DFT results

| compound | space group | system | functional | result |
|---|---|---|---|---|
| Ta<sub>4</sub>Re<sub>3</sub>Ir intermetallic | #47 | - | LDA | density of states within about 0.4 eV of the Fermi level 0.628 states/eV per atom |
| Hf2PdCu | P4/mmm | (110) surface, 9.2 Å film | PBEsol | surface energy 1.86 J/m2 |